Computed values

Crystal; Space group; Case; Theory; Remark; Result
Mg₅Se₄Te; I4/m; -; TASK; -; directionally averaged hole effective mass (harmonic mean) 0.470 mₑ
CdInSbSe; R3m; -; HSEsol; -; calculated energy gap 0.3 eV
Nb₂MgS₄; Pnnm; -; PET-OMat-S (machine-learned potential); without LO-TO splitting; ω_max(Γ) 398 cm^-1
CaGeSeO6; P312; -; SevenNet-l3i5 (machine-learned potential); without LO-TO splitting; ω_max(Γ) 672 cm^-1
FeCaSb₂; P4/nmm; P = 1 GPa; PBEsol+DMFT; -; "maximum dynamically screened moment of a d shell in the paramagnetic state 0.945 μB; maximum instantaneous local moment of a d shell 1.971 μB; ratio of the quasiparticle effective mass to the band mass 1.823"
C₁₀H₆Al₂F₄N₄; C2/m; -; r2SCAN+D3(BJ); -; formation energy -0.6 eV per atom
NiGeF4; C2/c; -; PBEsol; doubtful; CBM effective mass 2.89 mₑ
TiHf₃Se₈; R-3m; P = 4.5 GPa; r2SCAN+D3(BJ); -; relative change in volume ΔV/V_0 -9.486 %